Calculated properties

| formula | symmetry | functional | result |
|---|---|---|---|
| tetragonal Ba2Ti2Fe2As4O | I4/mmm, #139 | r2SCAN | magnitude of the O quadrupole coupling constant 0.401 MHz; highest ν_NQR(O) 0.120 MHz |
| tetragonal Ta-Nb-W-Mn compound TaNbWMn | P4mm, #99 | r2SCAN | DOS at the Fermi level (SOC included) 0.56 per eV per atom; atomization energy per atom with SOC 6.18 eV/atom |
| rhombohedral La-Co-Rh-Pt compound La6CoRh2Pt | R3, #146 | r2SCAN | real part ε1 of the complex permittivity for 633 nm light -0.40; imaginary permittivity ε″ at 633 nm 18 |
| triclinic C16H13FO2S | P-1, #2 | r²SCAN+rVV10 | E_f -0.15 eV/atom |
| Li2MgPd2ZnGa2 | P-4m2 | r2SCAN | Li-site Vzz -0.03 ×10²¹ V/m²; Mg-site Vzz -0.17 ×10²¹ V/m²; asymmetry parameter of the electric field gradient at Mg 0.00; magnitude of the Mg quadrupole coupling constant 0.804 MHz; highest ν_NQR(Mg) 0.241 MHz; Pd-site Vzz -0.64 ×10²¹ V/m² |
| monoclinic rubidium potassium thallium iodide (RbKTl2I4) | P2/m, #10 | r²SCAN+rVV10 | nearest-neighbour bond length d(Tl–I) 3.48 Å; nearest-neighbour bond length d(K–I) 3.53 Å; nearest-neighbour bond length d(Rb–I) 3.58 Å |
| monoclinic NaSbP2S6 | P2_1, #4 | r2SCAN | bulk elastic modulus 17 GPa |
| Mn2CuAu9 | P4/mmm | r2SCAN | mean Bader atomic volume of manganese 11.1 Å3; mean Bader atomic volume of copper 11.7 Å3; mean Bader atomic volume of gold 18.6 Å3 |